Simulation summary

| formula | case | theory | remark | decadic logarithm of the maximum rate coefficient in s⁻¹ at 300 °C in 100 Pa of N$_2$ |
|---|---|---|---|---|
| gas-phase reaction CH3C(CH2)NCH2 → CH2CNCH2 + CH3 | - | a collision-limit estimate on ωB97M(2)//PBE0-D3(BJ) with Lindemann falloff | not checked against measurements | -15.3 |
| gas-phase reaction CH3CHO → CH3 + HCO | - | a collision-limit estimate on CCSD(T)//PBE0-D3(BJ) with Lindemann falloff | not checked against measurements | -15.6 |
| the gas-phase reaction MoHCp(CO)3 → MoHCp(CO)2 + CO | - | a collision-limit estimate on PBE0-D3(BJ) with Lindemann falloff | not checked against measurements; a ground state's spin is unsure | -3.2 |
| gas-phase reaction CO → C + O | - | a collision-limit estimate on r²SCAN-D4//PBE0-D3(BJ) with Lindemann falloff | not checked against measurements | -89.1 |
| gas-phase reaction Al(CH3)BrCl → Al(CH3)Cl + Br | - | a collision-limit estimate on ωB97M(2)//PBE0-D3(BJ) with Lindemann falloff | not checked against measurements | -22.6 |
| gas-phase reaction Pt(PF3)4 → Pt(PF3)3 + PF3 | - | a collision-limit estimate on PBE0-D3(BJ) with Lindemann falloff | not checked against measurements | 6.6 |
| gas-phase reaction SiHCl3 → SiHCl2 + Cl | - | a collision-limit estimate on PBE0-D3(BJ) with Lindemann falloff | not checked against measurements | -25.0 |
| the gas-phase reaction SiH3N(C(CH3)(NCH(CH3)2))(CH(CH3)2) → HiPr-amd + SiH2 | HiPr-amd: N,N'-diisopropylacetamidine | transition-state theory on ωB97M-V//PBE0-D3(BJ) with Lindemann falloff | this method missed its lab check on main-group rates; the saddle lies below the separated products | -5.0 |
| gas-phase reaction Al(N(CH3)2)2(MeCp) → Al(cyclo[C(CH2)CHCHCHCH])(N(CH3)2) + HN(CH3)2 | - | transition-state theory on ωB97M(2)//PBE0-D3(BJ) with Lindemann falloff | the same calculation in ωB97M-V missed its lab check on main-group rates; the saddle lies below the separated products | -1.9 |
| gas-phase reaction Ir(cod)Cp → IrCp + cod | cod: 1,5-cyclooctadiene | a collision-limit estimate on r²SCAN-D4//PBE0-D3(BJ) with Lindemann falloff | not checked against measurements; the products need a change of spin | -24.2 |
| gas-phase reaction CF4 → CF3 + F | - | a collision-limit estimate on ωB97M(2)//PBE0-D3(BJ) with Lindemann falloff | not checked against measurements | -33.0 |
| the gas-phase reaction Zn(C2H5)(dmap) → Zn(dmap) + C2H5 | dmap: 1-dimethylamino-2-propoxide | a collision-limit estimate on r²SCAN-D4//PBE0-D3(BJ) with Lindemann falloff | not checked against measurements | -4.0 |
| gas-phase reaction Rh(hfac)(CO)2 → Rh(CO)2 + hfac | hfac: hexafluoroacetylacetonate | a collision-limit estimate on ωB97M-V//PBE0-D3(BJ) with Lindemann falloff | not checked against measurements | -17.0 |
| gas-phase reaction Mo(acac)3 → Mo(acac)2(CH3) + CH3C(O)CHCO | acac: acetylacetonate | transition-state theory on ωB97M-V//PBE0-D3(BJ) with Lindemann falloff | this method missed its lab check on main-group rates; the saddle lies below the separated products; a bond opens before this saddle, over an unknown barrier | -10.6 |
| gas-phase reaction Al(CH3CH(CH2)CH3)3 → Al(CH3CH(CH2)CH3)2 + CH3CH(CH2)CH3 | - | a collision-limit estimate on r²SCAN-D4//PBE0-D3(BJ) with Lindemann falloff | not checked against measurements | -6.0 |
| gas-phase reaction CH3CH2CH2N(CH3)CH3 → CH3CH2CH2 + N(CH3)2 | - | a collision-limit estimate on ωB97M-V//PBE0-D3(BJ) with Lindemann falloff | not checked against measurements | -9.0 |
| gas-phase reaction Al(C2H5)2(CH3) → Al(C2H5)2 + CH3 | - | a collision-limit estimate on ωB97M(2)//PBE0-D3(BJ) with Lindemann falloff | not checked against measurements | -14.3 |
| gas-phase reaction PtF2 → PtF + F | - | a collision-limit estimate on ωB97M(2)//PBE0-D3(BJ) with Lindemann falloff | not checked against measurements; spin-orbit coupling is treated only roughly | -27.2 |
| the gas-phase reaction AlH3(N(CH3)3) → AlH2(N(CH3)3) + H | - | a collision-limit estimate on CCSD(T)//PBE0-D3(BJ) with Lindemann falloff | not checked against measurements | -16.5 |
| the gas-phase reaction NbOCl3 → NbCl3 + O | - | a collision-limit estimate on ωB97M(2)//PBE0-D3(BJ) with Lindemann falloff | not checked against measurements | -50.1 |
| the gas-phase reaction CoF2 → CoF + F | - | a collision-limit estimate on r²SCAN-D4//PBE0-D3(BJ) with Lindemann falloff | not checked against measurements; the program warned about an electronic state | -36.5 |
| gas-phase reaction SiCl3N(C(CH3)(NCH3))(CH3) → SiCl3NC(CH3)(NCH3) + CH3 | - | a collision-limit estimate on CCSD(T)//PBE0-D3(BJ) with Lindemann falloff | not checked against measurements | -13.0 |
| gas-phase reaction NiO → Ni + O | - | a collision-limit estimate on ωB97M-V//PBE0-D3(BJ) with Lindemann falloff | not checked against measurements; unsure, as CCSD(T) disagrees; a ground state's spin is unsure | -23.4 |
| gas-phase reaction cyclo[C(CH3)CH2CH2CH2CH] → cyclo[C(CH3)CH2CH2CHCH] + H | - | a collision-limit estimate on r²SCAN-D4//PBE0-D3(BJ) with Lindemann falloff | not checked against measurements | -12.5 |